First-principles data

compound; space group; system; theory; remark; result
LaScNb2Si2; Ima2, orthorhombic; -; HSE; -; heat of formation -0.65 eV/atom
Na2Au2SeS5; C2, monoclinic; -; r²SCAN; -; calculated E_gap 1.63 eV
MgGaSiN3; Cc, monoclinic; -; MACE-MPA-0 (machine-learned potential); -; K_0 162 GPa
cubic GeTiO3; -; -; AM05; -; median of the optical transition energies 4.478 eV
Rb2PbCd2Se4; C2/m, monoclinic; at 6 GPa; r²SCAN; -; calculated E_gap 1.50 eV
Pb2ZnS3; Immm; -; PET-OMat-S (machine-learned potential); -; average volume per atom 23.6 Å³/atom
Pd6NiBi; P4/mmm; +1% uniaxial strain along [001]; HSE; -; calculated E_gap 0.00 eV
Na2ScInCl6; R3, rhombohedral; +1.5% uniaxial strain along [1-100]; GGA-PBEsol; -; calculated E_g (direct) 2.573 eV
Sb4TeSe3Cl4; P3m1, trigonal; -0.8% biaxial strain in the (0001) plane; DFT-LDA; -; "orientationally averaged effective hole mass (harmonic average) 0.582 m₀; strain energy 0.734 meV/atom; average in-plane normal stress (+ tensile, − compressive) -0.551 GPa"
Y3Ru2Sn; P4/mmm; -; r²SCAN; -; "N(E) within ~0.2 eV of E_F 0.406 states/eV per atom; isotropic shear modulus μ (Hill approximation) 36.42 GPa; VRH Young's modulus 96.80 GPa; C11 163.2 GPa; C12 61.51 GPa; C13 77.72 GPa"
NbWTa2Te8; Pmm2, orthorhombic; -; MS0; -; N(E) within ~0.4 eV of E_F 0.599 states/eV per atom
CaReF6; R-3, rhombohedral; -1.6% uniaxial strain along [0001]; HSE; -; "maximum local spin moment 2.697 μB; median of the optical transition energies 13.59 eV"
PbAl2SnO6; Amm2, orthorhombic; -; CAM-B3LYP; -; calculated E_gap 5.66 eV
BaSb3; P2_1/c, monoclinic; -; revPBE0; -; calculated E_gap 1.46 eV
MgHg2Zn3Se6; Pmm2, orthorhombic; at 2 GPa; r²SCAN+D4; -; average volume per atom 24.4 Å³/atom
TiVO4; Pmc2_1, orthorhombic; -; r²SCAN-L; -; calculated E_gap 0.44 eV
BAl2N2As; P3m1, trigonal; -; vdW-DF2; -; electron effective mass m* 0.28 m₀
BaMoH6; R-3m, rhombohedral; -; HSE; -; calculated E_gap 0.00 eV
W3Co2Al3; P-62m, hexagonal; -; PET-OMat-S (machine-learned potential); -; heat of formation -0.02 eV/atom
ScHf2N3; P-3m1, trigonal; -; HSE03; -; average volume per atom 11.5 Å³/atom
C7H8O2S; P-1, triclinic; -; r²SCAN+D3(BJ); doubtful; orientationally averaged effective hole mass (harmonic average) 3.768 m₀
NbCr2Se5S; Cm, monoclinic; -0.5% uniaxial strain along [010]; HSE; doubtful: the run may have ended in a false, metastable or unconverged electronic or spin state; net spin moment 0.60 Bohr magnetons per atom
Ta3MoN2; P3m1, trigonal; -3% biaxial strain in the (0001) plane; GGA-PBEsol; -; "N(E) within ~0.2 eV of E_F 0.473 states/eV per atom; strain energy 21.74 meV/atom; average in-plane normal stress (+ tensile, − compressive) -9.192 GPa"
Nb2TaMo; Fm-3m; on the lattice of Nb2WMo; SevenNet-l3i5 (machine-learned potential); -; K_0 231 GPa